HSE06 on r2SCAN geometries gives an O atom (bonded to 3 Ga; 2.70 Å from the defect) at an O vacancy holding one H (charge -1; as H on metal; the missing O was bonded to 3 Ga; nearest metals Ga at 1.3 Å, Ga at 1.6 Å, Ga at 2.6 Å, Ga at 3.5 Å and Ga at 3.5 Å) in amorphous Ga2O3 (remark: such values missed their lab check; a learned potential made the glass; metals trap two of the electrons, and in HSE06 such forms are almost never as stable as charge +1) an electric quadrupole coupling constant C_Q of the O-17 nucleus of 5.25 MHz.
scalar-relativistic LDA gives the neon–krypton neutral-atom pair in isolation (lowest electronic state found, relative to the separate atoms) (remark: the same calculation in r2SCAN missed its lab check on noble gases' repulsion below 80 eV) a V(r = 2.8 Å) of 0.007 eV and a V(r = 3 Å) of -0.020 eV.
r2SCAN+rVV10 gives pseudomorphic Ru on Ni(110) (remark: this method missed its lab check on wetting) an energy cost per film atom of growing monolayer 1 from strain-free bulk metal (negative when wetting is favoured) of 0.69 eV, a differential formation energy per atom of monolayer 2 (reference: unstrained bulk metal) of 0.55 eV, a differential formation energy per atom of monolayer 3 (reference: unstrained bulk metal) of 0.73 eV, an areal energy cost of depositing the first monolayer from the bulk metal (negative if favorable) of 1.30 J/m2, an Eb per atom at 1 ML vs. free atoms (positive = bound) of 5.98 eV and an energy per atom to bury the first monolayer beneath the top substrate layer of -0.21 eV.
HSE06 on r2SCAN+rVV10 geometries predicts that polar orthorhombic (Pca21) HfO2 (clamped to the polar phase's (001) plane at -3% biaxial strain, in its own lowest orientation) (remark: not checked against measurements) has a calculated energy gap of 6.04 eV.
CCSD(T)//PBE0-D3(BJ) gives the gas-phase reaction SiH3Cl → SiHCl + H2 (remark: the same calculation in ωB97M-V missed its lab check) a Δ‡H at 298 K (one step) of 265.0 kJ/mol.
optB88-vdW//rev-vdW-DF2 predicts that H2* → 2 H* on Ir(111) (remark: not checked against measurements) has a ΔrE for separately adsorbed species of -0.88 eV.
DFT (PBEsol) gives Ta2Se8I in I422 (r2SCAN structure) (remark: without dispersion, so weakly bound layers or chains may lie too far apart) a ballistic conductance per unit area across the (001) plane of 0.114 ×10¹⁵ S/m², a ballistic conductance per unit area across the (100) plane of 0.0109 ×10¹⁵ S/m², a ballistic conductance per unit area across the (110) plane of 0.0118 ×10¹⁵ S/m², a ballistic conductance per unit area across the (101) plane of 0.0688 ×10¹⁵ S/m² and a ballistic conductance per unit area across the (111) plane of 0.0538 ×10¹⁵ S/m².
DD-r2SCAN gives a substitutional Rh impurity at the Ga site in ZnGaInO4 in P2/m (with its cations ordered, in its lowest form at each charge) (remark: not checked against measurements) a relaxation volume ΔV_rel of the +1 charge state, Fermi energy at the valence band edge of 5.3 Å3 and a relaxation volume in charge state +1 with the Fermi level at the conduction band minimum of 9.0 Å3.
LAK predicts that Au2Y in I4/mmm (remark: not checked against measurements) has a total Fermi surface area, summed over both spins of 19.6 Å⁻², a mean Fermi velocity vF of 7.77 ×10⁵ m/s and a DOS at EF of 0.350 states/(eV atom).
HSE06 on r2SCAN geometries gives a Zn atom (neighbours O at 1.90, 1.92 and 1.96 Å; nearest metal In at 2.86 Å; 3.41 Å from the defect) at an O vacancy holding one H (charge 0; as H on metal; the missing O was bonded to 4 Zn; nearest metals Zn at 1.7 Å, Zn at 1.8 Å, Zn at 2.3 Å, Zn at 3.2 Å and Zn at 3.4 Å) in amorphous In-Zn mixed oxide with a molar In-to-Zn ratio of 1:2 (remark: a learned potential made the glass; this form is never the stable one in HSE06) a s-channel spin population in the atom's projector augmented-wave sphere of -0.004 electrons, a p-orbital spin population in the atom's PAW sphere of 0.000 electrons and a d-projected spin population within the atomic PAW sphere of 0.015 electrons.
HSE06 ΔSCF on r2SCAN+rVV10 geometries predicts that a surface Ga atom (bonded to 3 Sb; 0.8 Å below the surface's top heavy atom; one of 6 alike) of bare GaSb(110) surface (remark: the substrate's Ga line converged slowly; less sure, as electrons probably drifted into a level that the hole pulls down) has a Ga 2p3/2 relative binding energy (substrate line set to zero) of 0.33 eV.
DFT (r2SCAN) predicts that an O atom (bonded to 2 In and 1 Ga; 2.76 Å from the defect) at an O vacancy holding two H (charge +2; as one H on metal and a hydroxyl; the missing O was bonded to 1 In and 2 Ga; nearest metals Ga at 1.8 Å, Ga at 1.9 Å, In at 2.4 Å, Ga at 3.4 Å and In at 3.8 Å) in amorphous In-Ga oxide (In:Ga = 1:1) (remark: not checked against measurements; a learned potential made the glass; without the cell's charged background, about 0.2 eV higher per unit of positive charge; with the core hole its sign may differ) has an initial-state O 1s core-level binding energy shift relative to the O average in the defect-free film of 0.16 eV and a defect-induced initial-state shift in the O 1s binding energy of the same atom of 0.16 eV.
scalar-relativistic r2SCAN predicts that the titanium–palladium neutral-atom pair in isolation (lowest electronic state found, positive if the Pd end is positive) has a dipole moment with the atoms 0.6 Å apart of -3.83 D, a dipole moment with the atoms 0.7 Å apart of -2.75 D, a dipole moment with the atoms 0.8 Å apart of -2.77 D, a dipole moment with the atoms 0.9 Å apart of -3.20 D, a dipole moment with the atoms 1 Å apart of -3.57 D and a dipole moment with the atoms 1.1 Å apart of -3.55 D.
LAK ΔSCF on r2SCAN geometries gives an Al atom (bonded to 4 O at 1.75 to 1.79 Å; 5.0 Å into the amorphous Al2O3 from the electrode's outer plane) in a stack of TaN(001)/a-Al2O3/TaN(001) (+4.8 O/nm²) (remark: atoms' shifts narrowly missed their lab check; one small model of the interface; the stack has a lower, rebuilt form; the shift's zero is unsure by a few tenths of an eV; the frozen core made Al's shifts 12% off in test molecules) an Al 2p XPS chemical shift referenced to the average binding energy of amorphous Al2O3 sites 3 to 5.5 Å from the metal of 0.09 eV.
rev-vdW-DF2 gives the reaction Ta((CH3)3CN)* → Ta* + (CH3)3CN* on N-terminated ε-TaN(10-11) (remark: this method missed its lab check; no saddle, and the path may rise further) an energy of the highest point on the proposed path relative to the adsorbed reactant of 1.06 eV.
scalar-relativistic r2SCAN predicts that the xenon–lanthanum neutral-atom pair in isolation (lowest electronic state found) has a gap from the lowest to the next electron configuration found with the atoms 2.8 Å apart of 0.03 eV, a gap from the lowest to the next electron configuration found with the atoms 3.25 Å apart of 0.02 eV, a gap from the lowest to the next electron configuration found with the atoms 3.5 Å apart of 0.03 eV and a gap from the lowest to the next electron configuration found with the atoms 3.75 Å apart of 0.03 eV.
r2SCAN with HSE06 band edges predicts that a substitutional Pt impurity at the Al site in alpha-Al2O3 (remark: spin-orbit coupling matters here, and is left out; less sure for a partly filled d or f shell; an unsure finite-size correction; the host's gap may be too narrow) has a (-/3-) charge transition level above the VBM of 6.23 eV and a (-/3-) charge transition level below the CBM of 1.88 eV.
DFT (r2SCAN) gives the (1 1 0) facet of ZnS in F-43m (19.1 Å slab, relaxed in the 1×1 cell, cut between atomic planes 1.91 Å apart, with Zn and S outermost on both sides, for the S atom 2.05 Å below the outermost atom) an outward displacement from the ideal bulk position of -0.02 Å, an in-plane shift Δr∥ from the bulk lattice site of 0.01 Å, a net Bader charge of -0.94 e and a shortest sulfur-zinc distance of 2.278 Å.
r2SCAN+rVV10 gives wurtzite Ga0.75Sc0.25N doped with 12.5% Lu on the cation sites (stress-free, one quasi-random Ga30Sc12Lu6N48 cell, uniform polarization reversal through the layered hexagonal structure) a volume per cation site (TS) of 24.19 Å3, a c/a ratio at the transition state of 1.319 and a calculated energy gap (at the transition state) of 1.82 eV.
DFT (r2SCAN) gives hexagonal GaN (P63mc) in which Te substitutes for 2.08% of the N (dopant concentration 9.2×10²⁰ cm⁻³) (periodic array of neutral dopants, at the undoped r2SCAN lattice, no spin-orbit coupling) (remark: the same calculation in HSE06 missed its lab check) a calculated Eg(doped) − Eg(undoped), taken between host-like band edges of -0.115 eV.
DFT (r2SCAN) gives polar orthorhombic (Pca21) Hf0.5Zr0.5O2 with V on 12.5% of the cation sites and compensating vacancies on 3.12% of the cation sites (stress-free, one quasi-random Zr14Hf13V4O64 cell, uniform polarization reversal with the polar and spacer layers swapping roles) (remark: not checked against measurements) a ferroelectric switching barrier of 40.6 meV per formula unit, an energy difference between the reversed and initial states at fixed dopant positions of 35.9 meV per formula unit and a half of the polarisation reversal 2P_s along the c-axis of 35.2 μC/cm2.
rev-vdW-DF2 predicts that the reaction Ti(CH3CH(CH2)CH3)(CH3)Cl2* → Ti(CH3C(CH2)CH3)(CH3)Cl2* + H* on Al-terminated γ-TiAl(110) (remark: this method puts whole depositions too far uphill) has a ΔrE for separately adsorbed species of 0.14 eV.
ωB97X-D3(BJ) gives gaseous CoCl(CO)⁻ (doublet, anion of: carbonylchlorocobalt) a q_Hirshfeld(Co) of -0.17 e, a q_Hirshfeld(Cl) of -0.46 e, a Hirshfeld partial charge on the carbonyl (CO) ligand of -0.37 e, a Hirshfeld atomic spin population of cobalt of 1.33, a Hirshfeld atomic spin population of chlorine of 0.02 and a Hirshfeld spin population on the carbonyl ligand of -0.34.
rev-vdW-DF2 gives the band of the skeletal bend at N bonded to two C and two Ru (mixed with the skeletal bend at Ru bonded to N and 9 Ru; the 3rd highest in wavenumber of 3 such; one mode per cell) at the reacting site before the step NMe2* + H* → HNMe2 (earlier: HNMe2 dissociates at a bond to H) on bare Ru(0001) (1.0 nm² cell) (remark: such values missed their lab check in r2SCAN+rVV10) a harmonic wavenumber of 296 cm-1.